First-principles data

HfP₂O₆ [No. 4]; r²SCAN; magnetic moment per atom 0.00 μB per atom
CsHgAlTe₃ [No. 15]; r²SCAN; G-modulus 9 GPa; Young's modulus 25 GPa
Na₃SrTa₄O₁₂ [No. 204]; r²SCAN; atomic volume 12.1 Å³ per atom
GaGe₂Si₄As [No. 12]; r²SCAN; atomic volume 21.4 Å³ per atom
Mg₆GaO₈ [No. 225]; r²SCAN; atomic volume 9.8 Å³ per atom
CuNb₂O₆ [No. 23]; r²SCAN+U; G-modulus 82.4 GPa; Young's modulus 213 GPa
Ru2TiGe [Fm-3m]; r²SCAN; theoretical bandgap energy 0.07 eV
Hf₇C₅Cl₄ [No. 164]; r²SCAN; intermediate principal plasma energy normalized to the largest 1; flat-surface solar absorptance 55 %; T_vis (daylight, 200 nm thick film) 0.00 %; negative of the ratio of the real to the imaginary part of the permittivity at 555 nm 0.00; R(555 nm) 26 %; 555 nm reflectivity contrast between light polarizations 25 points